| formula | system | functional | remark | result |
|---|---|---|---|---|
| amorphous phase of In-Ga-Zn-O with 2:2:1 cation stoichiometry | In atom (bonded to 6 O at 2.12 to 2.46 Å), defect-free, quenched sample 4 | r2SCAN with semicore states | such values missed their lab check, which had only other elements; a learned potential made the glass | ¹¹⁵In C_Q 212 MHz |
| low-density a-InGaZnO4 model with ρ = 4.75 g·cm⁻³ | In atom (bonded to 5 O; 3.01 Å from the defect) at interstitial H (charge -1; as a hydroxyl; nearest metals Ga at 2.4 Å, In at 2.5 Å, Zn at 2.7 Å, In at 2.9 Å and In at 3.0 Å) | LAK on r2SCAN geometries | such values missed their lab check, which had only other elements; a learned potential made the glass; metals trap two of the electrons, and in HSE06 such forms are almost never as stable as charge +1 | ¹¹⁵In C_Q 297 MHz |
| amorphous phase of In-Ga-Zn-O with 5:1:6 cation stoichiometry | In atom (bonded to 5 O; 3.97 Å from the defect) at an O vacancy holding two H (charge +2; as one H on metal and a hydroxyl; the missing O was bonded to 3 In; nearest metals In at 2.0 Å, In at 2.3 Å, In at 2.6 Å, In at 2.9 Å and In at 3.3 Å) | LAK on r2SCAN geometries | such values missed their lab check, which had only other elements; a learned potential made the glass | ¹¹⁵In C_Q 156 MHz |
| amorphous phase of In-Ga-Zn-O with 1:1:4 cation stoichiometry | In atom (bonded to 5 O; 3.95 Å from the defect) at an O vacancy holding one H (charge +1; as H on metal; the missing O was bonded to 1 In and 3 Zn; nearest metals Zn at 1.9 Å, Zn at 1.9 Å, Zn at 1.9 Å, In at 2.4 Å and Zn at 3.4 Å) | r²SCAN | such values missed their lab check, which had only other elements; a learned potential made the glass | ¹¹⁵In C_Q 129 MHz; η (EFG) 0.88 |